First-principles data

r²SCAN gives interstitial Pt in cubic La2O3 (Ia-3) a nearest-neighbor Pt-O distance (charge state +4) of 2.08 Å, a nearest-neighbor Pt-O distance (charge state +2) of 2.09 Å and a nearest-neighbor Pt-O distance (charge state 0) of 2.01 Å.